Computed values

Q: What does HSE06 + one-dimensional multiphonon theory give for the Si-H pair (Si_Hf–Hᵢ) in m-hafnium dioxide (net spin 1 μB at charge 0 and 0 μB at charge -1) (remark: one charge is never the lowest (negative U); one vibration describes it poorly; such values missed their lab check badly, and real capture can be far faster)?
A: The direct multiphonon-emission cross section for conduction-band electron capture at 300 K, q = 0 is 2.8e-16 cm², the direct multiphonon-emission cross section for conduction-band electron capture at 150 K, q = 0 is 3.8e-16 cm², the direct multiphonon-emission cross section for conduction-band electron capture at 450 K, q = 0 is 2.6e-16 cm², the electron capture coefficient Cn at 300 K by direct multiphonon capture, initial charge state 0 is 2.6e-09 cm³/s and the activation energy of the electron capture cross-section near 300 K, charge state 0 is -0.01 eV.

Q: What does DFT (r2SCAN) give for an O atom (bonded to 2 In and 1 Zn; 2.61 Å from the defect) at an O vacancy with one H 2.7 Å away (charge -1; as H on metal; the missing O was bonded to 1 In, 1 Ga and 1 Zn; the metals nearest to the vacant site are Ga at 1.6 Å, Zn at 1.7 Å, In at 2.3 Å, Zn at 3.2 Å and Zn at 3.7 Å) in amorphous In-Ga-Zn oxide (In:Ga:Zn = 5:1:6) (remark: such values missed their lab check; a learned potential made the glass; it may ionize in a larger cell; metals trap two of the electrons, and in HSE06 such forms are almost never as stable as charge +1)?
A: The nuclear quadrupole coupling constant C_Q of ¹⁷O is 1.89 MHz and the electric-field-gradient (EFG) asymmetry η is 0.34.

Q: What does PBEsol on HSE06 geometries give for the Sc-vacancy pair (Sc_Zr–V_O) in monoclinic zirconium oxide [P2₁/c] (charge +2, spin 1/2, on the O site with 3 Zr at a mean 2.09 Å, about C1 symmetry, nucleus: Zr with 6 O at 2.03 to 2.26 Å, 3.61 Å from the atom with the most spin) (remark: the isotropic part lacks core polarization)?
A: The Zr-91 spin-dipolar hyperfine constant A_dip (A∥ = A_iso + 2A_dip) is -0.32 MHz.

Task: estimate the DFT (r2SCAN) result for dissolved Na in RuSi [Pm-3m] (rich limits set by the pure elements or spontaneous vacancies, ignoring other compounds) (remark: this method missed its lab check; this route is in doubt).
Answer: activation energy for Ru-vacancy-mediated diffusion at equilibrium under Ru-rich conditions, referenced to the most stable site 6.85 eV and activation energy for Ru-vacancy-mediated diffusion at equilibrium under Si-rich conditions, referenced to the most stable site 6.04 eV

Q: What does optB88-vdW on rev-vdW-DF2 geometries give for an ordered monolayer of the carboxylic acid C7H5F9O2 (R-COOH → RCOO* + ½ H2, R = 1H,1H,2H,2H-perfluorohexyl) on clean Al(111) single-crystal surface (3.63 molecules per nm², 1 per cell) (remark: this kind of calculation missed its lab check; such changes were mostly too negative; noisy by about 0.05 eV; a thicker slab binds a little more weakly)?
A: The work function difference (coated minus uncoated) is 0.34 eV.

Task: estimate the RPBE//r2SCAN+rVV10 result for the etch step (*O)3SiF + HF(g) + NH3(g) → (*O)2SiF2 + *OH + NH3(g) (HF breaking the Si-O back bond, with NH3 as the proton's relay) on a-SiO₂ (1.4 free OH nm⁻²) (at the Si that starts bonded to F at 1.58, O at 1.62, O at 1.64 and O at 1.66 Å, whose 1.66 Å bond breaks, 1.45 nm² cell) (remark: r2SCAN+rVV10 missed its lab check on barriers; a barrierless path may exist; a higher saddle may lie on the way; one patch of a glass that a learned potential made; one site of one small amorphous model; other bonds change too; the saddle covers only a later part of the step; the surface is metastable, as it has a lower form).
Answer: ΔE_overall (maximum of later-state minus earlier-state energy, incl. desorption) 0.25 eV

Task: estimate the RPBE result for volume diffusion of Mn in fcc Rh (remark: the same calculation in r2SCAN missed its lab check).
Answer: activation energy for diffusion (including any defect formation energy) 3.33 eV

Task: estimate the HISS result for H-decorated P_Si near the interface of a HfO₂/SiO₂ stack on Si₀.₇₅Ge₀.₂₅(001) strained to the Si lattice (2.1 Å into the Si0.75Ge0.25 from interface 1, the upper (001) face of Si0.75Ge0.25 against SiO2) (remark: one site in one model; includes a wider rearrangement of the stack; its depth differs with its charge; not checked against measurements).
Answer: E_bind of H (isolated-atom reference, positive = stable against loss of the atom), same charge +1 with and without the atom 1.81 eV